DFT results

With r²SCAN, we obtain for VWMnCo9 [R3m] a mean V Bader volume of 9.4 Å^3, a mean W Bader volume of 13.7 Å^3, a mean Mn Bader volume of 10.2 Å^3 and a mean Co Bader volume of 11.5 Å^3.
With r²SCAN, we obtain for LaRuGe2 [Pnma] a CIE L* of 74, a colour parameter a* of 2, a b* coordinate in CIELAB colour space of 3 and a C* (CIELAB color) of 4.
Calculations on Ag<sub>2</sub>SbTe<sub>5</sub> [P-1, #2] with r2SCAN+rVV10 yield a plasma frequency of 6.64 eV, a root-mean-square Fermi velocity of 12.8 ×10⁵ m/s, an electrical resistivity times electron MFP of 14.7 ×10⁻¹⁶ Ω m², an ω<sub>p</sub>,min of 6.41 eV, a maximum plasma energy ħω_p of 7.01 eV and a resistivity–mean free path product along the best axis of 12.9 ×10⁻¹⁶ Ω m².
With r²SCAN, we obtain for Ga<sub>5</sub>Ir<sub>6</sub>Ni [Immm, #71] a DOS at the Fermi level of 0.31 per eV per atom.
With r²SCAN, we obtain for Ga<sub>5</sub>W<sub>2</sub> [P4/mbm, #127] an average interband dielectric loss factor ε″ over the 800–2500 nm band of 41.
With r2SCAN+U, we obtain for InFeNa<sub>2</sub>O<sub>4</sub> [P2/m, #10] a mean Na Bader volume of 7.8 Å^3, a mean Fe Bader volume of 8.0 Å^3, a mean In Bader volume of 11.5 Å^3 and a mean O Bader volume of 14.2 Å^3.
Calculations on Ir<sub>2</sub>Ni<sub>5</sub>Mo<sub>2</sub> [P-1, #2] with r²SCAN yield a plasma frequency of 3.18 eV, a root-mean-square Fermi velocity of 2.38 ×10⁵ m/s, an electrical resistivity times electron MFP of 12.9 ×10⁻¹⁶ Ω m², an ω<sub>p</sub>,min of 2.92 eV, a maximum plasma energy ħω_p of 3.42 eV and a resistivity–mean free path product along the best axis of 11.5 ×10⁻¹⁶ Ω m².
Calculations on VAlF<sub>5</sub> [Immm, #71] with HSE06 yield a magnitude of the largest V magnetic moment within atomic spheres of 2.26 μB.
With r2SCAN+rVV10, we obtain for C<sub>4</sub>H<sub>12</sub>O<sub>10</sub>Sr [P-1, #2] an elastic modulus c<sub>24</sub> of 0.6 GPa, an elastic modulus c<sub>25</sub> of 3.0 GPa, an elastic modulus c<sub>26</sub> of 4.2 GPa, an elastic modulus c<sub>34</sub> of -3.4 GPa, an elastic modulus c<sub>35</sub> of 14.6 GPa and an elastic modulus c<sub>36</sub> of 1.2 GPa.
Calculations on ScZr2Co3 [P4/mmm] with r²SCAN yield an abs(C<sub>Q</sub>) for Zr of 1.87 MHz and a Zr NQR frequency ν<sub>NQR</sub> (highest line) of 0.562 MHz.
With r2SCAN+U, we obtain for V<sub>2</sub>O<sub>3</sub>F [Cmcm, #63] a bulk modulus B<sub>0</sub> of 143 GPa.
With r²SCAN, we obtain for CaCu5-type YFe5 [P6/mmm] (remark: metallic, and in good metals electrons carry most of the heat) an electronic contribution to the thermal conductivity (WF law, PBEsol, 300 K) of 43 W/mK, a bulk/shear modulus ratio of 1.98, a longitudinal wave speed c<sub>L</sub> of 5.41 km s⁻¹, a S-wave velocity V<sub>S</sub> of 2.97 km s⁻¹, a Debye sound velocity v<sub>D</sub> of 3.31 km s⁻¹, a Debye temperature of 400 K and a minimum lattice contribution to the thermal conductivity of 1.0 W/mK.
Calculations on PdCo<sub>2</sub>Y<sub>6</sub> [Immm, #71] with r²SCAN yield a plasma frequency of 1.53 eV, a root-mean-square Fermi velocity of 1.60 ×10⁵ m/s, an electrical resistivity times electron MFP of 36.6 ×10⁻¹⁶ Ω m², an ω<sub>p</sub>,min of 1.44 eV, a maximum plasma energy ħω_p of 1.61 eV and a resistivity–mean free path product along the best axis of 31.9 ×10⁻¹⁶ Ω m².
With r²SCAN, we obtain for Ga<sub>7</sub>AgLa<sub>2</sub> [P4mm, #99] a DOS at the Fermi level of 0.26 per eV per atom.
Calculations on Sn<sub>4</sub>Ti<sub>3</sub>Zr<sub>2</sub> [P2<sub>1</sub>/c, #14] with r²SCAN (remark: metallic, and in good metals electrons carry most of the heat) yield a bulk/shear modulus ratio of 1.81, a longitudinal wave speed c<sub>L</sub> of 5.24 km s⁻¹, a S-wave velocity V<sub>S</sub> of 2.95 km s⁻¹, a Debye sound velocity v<sub>D</sub> of 3.29 km s⁻¹, a Debye temperature of 357 K and a minimum lattice contribution to the thermal conductivity of 0.82 W/mK.
Calculations on Sc6O [Pnma] with r²SCAN yield an elastic modulus c<sub>11</sub> of 154 GPa, an elastic modulus c<sub>12</sub> of 25.3 GPa, an elastic modulus c<sub>13</sub> of 33.7 GPa, an elastic modulus c<sub>22</sub> of 127 GPa, an elastic modulus c<sub>23</sub> of 60.8 GPa and an elastic modulus c<sub>33</sub> of 123 GPa.